Computed values

[HSE] hexagonal La2O3 in P-3m1, interstitial O, in its lowest form at each charge (remark: not checked against measurements): formation energy change ΔE_form at the VBM for defect charge -2 and a -1.5% hydrostatic change in cell volume = 113 meV, formation energy change ΔE_form at the VBM for defect charge -2 and a +1.5% hydrostatic change in cell volume = -122 meV, change in defect formation energy at -2% biaxial strain in the (001) plane for charge state -2, with the Fermi level at the VBM = 258 meV, change in defect formation energy at +2% biaxial strain in the (001) plane for charge state -2, with the Fermi level at the VBM = -460 meV, strain-induced shift in formation energy for the lowest-energy defect orientation, uniaxial stress along [100], -1% strain, q = -2, E_F = E_VBM = -40 meV, strain-induced shift in formation energy for the lowest-energy defect orientation, uniaxial stress along [100], +1% strain, q = -2, E_F = E_VBM = -59 meV
[HSE] tetragonal HfSiO4 (hafnium orthosilicate) in I41/amd, V_Hf-V_O complex, most stable configuration of each charge state (remark: the supercell may bias an open shell's anisotropy; not checked against measurements): formation energy change ΔE_form at the VBM for defect charge -3 and a -1.5% hydrostatic change in cell volume = 170 meV, formation energy change ΔE_form at the VBM for defect charge -3 and a +1.5% hydrostatic change in cell volume = -219 meV, change in defect formation energy at -2% biaxial strain in the (001) plane for charge state -3, with the Fermi level at the VBM = 53 meV, change in defect formation energy at +2% biaxial strain in the (001) plane for charge state -3, with the Fermi level at the VBM = -352 meV, strain-induced shift in formation energy for the lowest-energy defect orientation, uniaxial stress along [100], -1% strain, q = -3, E_F = E_VBM = 16 meV, strain-induced shift in formation energy for the lowest-energy defect orientation, uniaxial stress along [100], +1% strain, q = -3, E_F = E_VBM = -83 meV
[HSE] β-silicon nitride, B_Si-C_N complex, most stable configuration of each charge state (remark: the supercell may bias an open shell's anisotropy; not checked against measurements): formation energy change ΔE_form at the VBM for defect charge -1 and a -1.5% hydrostatic change in cell volume = -76 meV, formation energy change ΔE_form at the VBM for defect charge -1 and a +1.5% hydrostatic change in cell volume = 69 meV, change in defect formation energy at -2% biaxial strain in the (001) plane for charge state -1, with the Fermi level at the VBM = -61 meV, change in defect formation energy at +2% biaxial strain in the (001) plane for charge state -1, with the Fermi level at the VBM = -5 meV, strain-induced shift in formation energy for the lowest-energy defect orientation, uniaxial stress along [100], -1% strain, q = -1, E_F = E_VBM = -16 meV, strain-induced shift in formation energy for the lowest-energy defect orientation, uniaxial stress along [100], +1% strain, q = -1, E_F = E_VBM = -5 meV
[GGA-PBEsol] cubic Cu (copper) in Fm-3m, Hf_Cu (remark: this method missed its lab check): hydrostatic strain-induced shift in formation energy at ΔV/V = -1.5% = 167 meV, hydrostatic strain-induced shift in formation energy at ΔV/V = +1.5% = -159 meV, change in defect formation energy at -2% biaxial strain in the (111) plane = 280 meV, change in defect formation energy at +2% biaxial strain in the (111) plane = -274 meV, strain-induced shift in formation energy, uniaxial stress along [100], ε = -1% = 16 meV, strain-induced shift in formation energy, uniaxial stress along [100], ε = +1% = -22 meV
[GGA-PBEsol] B2 ruthenium aluminide in Pm-3m, Nb_Al (remark: not checked against measurements): hydrostatic strain-induced shift in formation energy at ΔV/V = -1.5% = 103 meV, hydrostatic strain-induced shift in formation energy at ΔV/V = +1.5% = -95 meV, change in defect formation energy at -2% biaxial strain in the (001) plane = 166 meV, change in defect formation energy at +2% biaxial strain in the (001) plane = -109 meV, strain-induced shift in formation energy, uniaxial stress along [100], ε = -1% = 26 meV, strain-induced shift in formation energy, uniaxial stress along [100], ε = +1% = -21 meV
[HSE] diamond-cubic germanium in Fd-3m, B_Ge-O_i complex, most stable configuration of each charge state: formation energy change ΔE_form at the VBM for defect charge -1 and a -1.5% hydrostatic change in cell volume = -31 meV, formation energy change ΔE_form at the VBM for defect charge -1 and a +1.5% hydrostatic change in cell volume = 27 meV, strain-induced change in formation energy of the defect in charge state -1 with the Fermi level at the valence band maximum, most favourable orientation, (001) biaxial strain of -2% = -171 meV, strain-induced change in formation energy of the defect in charge state -1 with the Fermi level at the valence band maximum, most favourable orientation, (001) biaxial strain of +2% = -151 meV, strain-induced shift in formation energy for the lowest-energy defect orientation, uniaxial stress along [110], -1% strain, q = -1, E_F = E_VBM = -126 meV, strain-induced shift in formation energy for the lowest-energy defect orientation, uniaxial stress along [110], +1% strain, q = -1, E_F = E_VBM = -83 meV
[GGA-PBEsol] fluorite-type cobalt disilicide, Ni_Co (remark: not checked against measurements): hydrostatic strain-induced shift in formation energy at ΔV/V = -1.5% = 14 meV, hydrostatic strain-induced shift in formation energy at ΔV/V = +1.5% = -14 meV, change in defect formation energy at -2% biaxial strain in the (001) plane = 23 meV, change in defect formation energy at +2% biaxial strain in the (001) plane = -11 meV, strain-induced shift in formation energy, uniaxial stress along [100], ε = -1% = 3 meV, strain-induced shift in formation energy, uniaxial stress along [100], ε = +1% = -1 meV
[GGA-PBEsol] NiSi2 in Fm-3m, Sc on Ni's site (remark: not checked against measurements): hydrostatic strain-induced shift in formation energy at ΔV/V = -1.5% = 300 meV, hydrostatic strain-induced shift in formation energy at ΔV/V = +1.5% = -293 meV, change in defect formation energy at -2% biaxial strain in the (001) plane = 276 meV, change in defect formation energy at +2% biaxial strain in the (001) plane = -169 meV, strain-induced shift in formation energy, uniaxial stress along [100], ε = -1% = 40 meV, strain-induced shift in formation energy, uniaxial stress along [100], ε = +1% = -27 meV
[HSE] 2H-aluminum nitride, K_Al, most stable configuration of each charge state (remark: the spin is unsure; not checked against measurements): formation energy relative to the unstrained crystal at -1.5% hydrostatic volume strain, defect charge 0 = 311 meV, formation energy relative to the unstrained crystal at +1.5% hydrostatic volume strain, defect charge 0 = -309 meV, formation energy at -2% (001) biaxial strain relative to the unstrained crystal, q = 0 = 605 meV, formation energy at +2% (001) biaxial strain relative to the unstrained crystal, q = 0 = -661 meV, change in defect formation energy at -1% strain under uniaxial stress along [100] for charge state 0, most favorable orientation = 102 meV, change in defect formation energy at +1% strain under uniaxial stress along [100] for charge state 0, most favorable orientation = -128 meV
[HSE] zinc-blende gallium(III) phosphide in F-43m, V_P, most stable configuration of each charge state (remark: not checked against measurements): formation energy change ΔE_form at the VBM for defect charge +1 and a -1.5% hydrostatic change in cell volume = -59 meV, formation energy change ΔE_form at the VBM for defect charge +1 and a +1.5% hydrostatic change in cell volume = 41 meV, strain-induced change in formation energy of the defect in charge state +1 with the Fermi level at the valence band maximum, most favourable orientation, (001) biaxial strain of -2% = -112 meV, strain-induced change in formation energy of the defect in charge state +1 with the Fermi level at the valence band maximum, most favourable orientation, (001) biaxial strain of +2% = 139 meV, strain-induced shift in formation energy for the lowest-energy defect orientation, uniaxial stress along [110], -1% strain, q = +1, E_F = E_VBM = -22 meV, strain-induced shift in formation energy for the lowest-energy defect orientation, uniaxial stress along [110], +1% strain, q = +1, E_F = E_VBM = 20 meV
[HSE] rutile germania in P42/mnm, F_O-V_Ge complex, most stable configuration of each charge state (remark: the supercell may bias an open shell's anisotropy; not checked against measurements): formation energy change ΔE_form at the VBM for defect charge -2 and a -1.5% hydrostatic change in cell volume = 144 meV, formation energy change ΔE_form at the VBM for defect charge -2 and a +1.5% hydrostatic change in cell volume = -160 meV, change in defect formation energy at -2% biaxial strain in the (001) plane for charge state -2, with the Fermi level at the VBM = 387 meV, change in defect formation energy at +2% biaxial strain in the (001) plane for charge state -2, with the Fermi level at the VBM = -447 meV, strain-induced shift in formation energy for the lowest-energy defect orientation, uniaxial stress along [100], -1% strain, q = -2, E_F = E_VBM = 55 meV, strain-induced shift in formation energy for the lowest-energy defect orientation, uniaxial stress along [100], +1% strain, q = -2, E_F = E_VBM = -61 meV
[RPBE] fcc nickel, Sc_Ni (remark: this method missed its lab check): hydrostatic strain-induced shift in formation energy at ΔV/V = -1.5% = 134 meV, hydrostatic strain-induced shift in formation energy at ΔV/V = +1.5% = -130 meV, change in defect formation energy at -2% biaxial strain in the (111) plane = 258 meV, change in defect formation energy at +2% biaxial strain in the (111) plane = -242 meV, strain-induced shift in formation energy, uniaxial stress along [100], ε = -1% = 25 meV, strain-induced shift in formation energy, uniaxial stress along [100], ε = +1% = -26 meV
[HSE] wurtzite zinc(II) oxide, Al_Zn-V_Zn complex, most stable configuration of each charge state (remark: not checked against measurements): formation energy change ΔE_form at the VBM for defect charge +1 and a -1.5% hydrostatic change in cell volume = 16 meV, formation energy change ΔE_form at the VBM for defect charge +1 and a +1.5% hydrostatic change in cell volume = -35 meV, change in defect formation energy at -2% biaxial strain in the (001) plane for charge state +1, with the Fermi level at the VBM = -39 meV, change in defect formation energy at +2% biaxial strain in the (001) plane for charge state +1, with the Fermi level at the VBM = -45 meV, strain-induced shift in formation energy for the lowest-energy defect orientation, uniaxial stress along [100], -1% strain, q = +1, E_F = E_VBM = 12 meV, strain-induced shift in formation energy for the lowest-energy defect orientation, uniaxial stress along [100], +1% strain, q = +1, E_F = E_VBM = 6 meV
[HSE] 4H-silicon carbide, N_C-F_i complex, most stable configuration of each charge state (remark: not checked against measurements): formation energy relative to the unstrained crystal at -1.5% hydrostatic volume strain, defect charge 0 = 127 meV, formation energy relative to the unstrained crystal at +1.5% hydrostatic volume strain, defect charge 0 = -122 meV, formation energy at -2% (001) biaxial strain relative to the unstrained crystal, q = 0 = 311 meV, formation energy at +2% (001) biaxial strain relative to the unstrained crystal, q = 0 = -314 meV, change in defect formation energy at -1% strain under uniaxial stress along [100] for charge state 0, most favorable orientation = 58 meV, change in defect formation energy at +1% strain under uniaxial stress along [100] for charge state 0, most favorable orientation = -67 meV
[HSE] bixbyite indium(III) oxide in Ia-3, Cd_In, most stable configuration of each charge state (remark: the supercell may bias an open shell's anisotropy; not checked against measurements): formation energy relative to the unstrained crystal at -1.5% hydrostatic volume strain, defect charge 0 = 42 meV, formation energy relative to the unstrained crystal at +1.5% hydrostatic volume strain, defect charge 0 = -44 meV, ΔE_f at -2% biaxial strain in the (001) plane, lowest-energy defect orientation, q = 0 = 31 meV, ΔE_f at +2% biaxial strain in the (001) plane, lowest-energy defect orientation, q = 0 = -93 meV, change in defect formation energy at -1% strain under uniaxial stress along [110] for charge state 0, most favorable orientation = -11 meV, change in defect formation energy at +1% strain under uniaxial stress along [110] for charge state 0, most favorable orientation = -27 meV
[HSE] α-quartz SiO2 in P3221, Pb on Si's site, in its lowest form at each charge (remark: the supercell may bias an open shell's anisotropy; not checked against measurements): formation energy change ΔE_form at the VBM for defect charge -1 and a -1.5% hydrostatic change in cell volume = 92 meV, formation energy change ΔE_form at the VBM for defect charge -1 and a +1.5% hydrostatic change in cell volume = -89 meV, change in defect formation energy at -2% biaxial strain in the (001) plane for charge state -1, with the Fermi level at the VBM = 221 meV, strain-induced shift in formation energy for the lowest-energy defect orientation, uniaxial stress along [100], -1% strain, q = -1, E_F = E_VBM = 4 meV, strain-induced shift in formation energy for the lowest-energy defect orientation, uniaxial stress along [100], +1% strain, q = -1, E_F = E_VBM = -101 meV
[HSE] InGaZnO4 in P2/m, N on O's site, with its cations ordered, in its lowest form at each charge (remark: not checked against measurements): formation energy change ΔE_form at the VBM for defect charge -1 and a -1.5% hydrostatic change in cell volume = 18 meV, formation energy change ΔE_form at the VBM for defect charge -1 and a +1.5% hydrostatic change in cell volume = -22 meV, change in defect formation energy at -2% biaxial strain in the (001) plane for charge state -1, with the Fermi level at the VBM = 136 meV, change in defect formation energy at +2% biaxial strain in the (001) plane for charge state -1, with the Fermi level at the VBM = -137 meV, formation energy change ΔE_form at the VBM for defect charge -1 (uniaxial stress ∥ [100], -1% strain) = 19 meV, formation energy change ΔE_form at the VBM for defect charge -1 (uniaxial stress ∥ [100], +1% strain) = -18 meV
[GGA-PBEsol] body-centered cubic molybdenum, In_Mo (remark: this method missed its lab check): hydrostatic strain-induced shift in formation energy at ΔV/V = -1.5% = 96 meV, hydrostatic strain-induced shift in formation energy at ΔV/V = +1.5% = -98 meV, change in defect formation energy at -2% biaxial strain in the (110) plane = 145 meV, change in defect formation energy at +2% biaxial strain in the (110) plane = -139 meV, strain-induced shift in formation energy, uniaxial stress along [100], ε = -1% = 27 meV, strain-induced shift in formation energy, uniaxial stress along [100], ε = +1% = -36 meV
[GGA-PBEsol] B2 nickel monoaluminide, Au_Ni (remark: not checked against measurements): hydrostatic strain-induced shift in formation energy at ΔV/V = -1.5% = 142 meV, hydrostatic strain-induced shift in formation energy at ΔV/V = +1.5% = -136 meV, change in defect formation energy at -2% biaxial strain in the (001) plane = 132 meV, change in defect formation energy at +2% biaxial strain in the (001) plane = -126 meV, strain-induced shift in formation energy, uniaxial stress along [100], ε = -1% = 19 meV, strain-induced shift in formation energy, uniaxial stress along [100], ε = +1% = -20 meV
[HSE] ferroelectric orthorhombic hafnia, C_O-F_O complex, most stable configuration of each charge state (remark: not checked against measurements): formation energy change ΔE_form at the VBM for defect charge -1 and a -1.5% hydrostatic change in cell volume = 156 meV, formation energy change ΔE_form at the VBM for defect charge -1 and a +1.5% hydrostatic change in cell volume = -146 meV, change in defect formation energy at -2% biaxial strain in the (001) plane for charge state -1, with the Fermi level at the VBM = 202 meV, change in defect formation energy at +2% biaxial strain in the (001) plane for charge state -1, with the Fermi level at the VBM = -194 meV, formation energy change ΔE_form at the VBM for defect charge -1 (uniaxial stress ∥ [100], -1% strain) = 3 meV, formation energy change ΔE_form at the VBM for defect charge -1 (uniaxial stress ∥ [100], +1% strain) = 1 meV
[HSE] fluorite calcium fluoride, F_i-H_i complex, most stable configuration of each charge state (remark: the supercell may bias an open shell's anisotropy; not checked against measurements): formation energy change ΔE_form at the VBM for defect charge +1 and a -1.5% hydrostatic change in cell volume = 124 meV, formation energy change ΔE_form at the VBM for defect charge +1 and a +1.5% hydrostatic change in cell volume = -126 meV, strain-induced change in formation energy of the defect in charge state +1 with the Fermi level at the valence band maximum, most favourable orientation, (001) biaxial strain of -2% = 277 meV, strain-induced change in formation energy of the defect in charge state +1 with the Fermi level at the valence band maximum, most favourable orientation, (001) biaxial strain of +2% = -152 meV, strain-induced shift in formation energy for the lowest-energy defect orientation, uniaxial stress along [110], -1% strain, q = +1, E_F = E_VBM = 5 meV, strain-induced shift in formation energy for the lowest-energy defect orientation, uniaxial stress along [110], +1% strain, q = +1, E_F = E_VBM = -54 meV
[HSE] monoclinic HfZrO4 (HZO) in Pc, H_i-O_i complex, ordered alloy, lowest-energy configuration for each charge state (remark: not checked against measurements): formation energy change ΔE_form at the VBM for defect charge +1 and a -1.5% hydrostatic change in cell volume = 169 meV, formation energy change ΔE_form at the VBM for defect charge +1 and a +1.5% hydrostatic change in cell volume = -176 meV, change in defect formation energy at -2% biaxial strain in the (001) plane for charge state +1, with the Fermi level at the VBM = 159 meV, change in defect formation energy at +2% biaxial strain in the (001) plane for charge state +1, with the Fermi level at the VBM = -167 meV, formation energy change ΔE_form at the VBM for defect charge +1 (uniaxial stress ∥ [100], -1% strain) = 56 meV, formation energy change ΔE_form at the VBM for defect charge +1 (uniaxial stress ∥ [100], +1% strain) = -52 meV
[HSE] rutile SnO2 in P42/mnm, N on O's site, in its lowest form at each charge (remark: the supercell may bias an open shell's anisotropy; not checked against measurements): formation energy relative to the unstrained crystal at -1.5% hydrostatic volume strain, defect charge 0 = 58 meV, formation energy relative to the unstrained crystal at +1.5% hydrostatic volume strain, defect charge 0 = -56 meV, formation energy at -2% (001) biaxial strain relative to the unstrained crystal, q = 0 = 102 meV, formation energy at +2% (001) biaxial strain relative to the unstrained crystal, q = 0 = -84 meV, formation energy change ΔE_form of the defect in charge state 0 (uniaxial stress ∥ [100], -1% strain) = 9 meV, formation energy change ΔE_form of the defect in charge state 0 (uniaxial stress ∥ [100], +1% strain) = -10 meV
[HSE] MgO in Fm-3m, Tc on Mg's site, in its lowest form at each charge (remark: the supercell may bias an open shell's anisotropy; not checked against measurements): formation energy relative to the unstrained crystal at -1.5% hydrostatic volume strain, defect charge 0 = 46 meV, formation energy relative to the unstrained crystal at +1.5% hydrostatic volume strain, defect charge 0 = -42 meV, ΔE_f at -2% biaxial strain in the (001) plane, lowest-energy defect orientation, q = 0 = 69 meV, ΔE_f at +2% biaxial strain in the (001) plane, lowest-energy defect orientation, q = 0 = -76 meV, change in defect formation energy at -1% strain under uniaxial stress along [110] for charge state 0, most favorable orientation = 10 meV, change in defect formation energy at +1% strain under uniaxial stress along [110] for charge state 0, most favorable orientation = -25 meV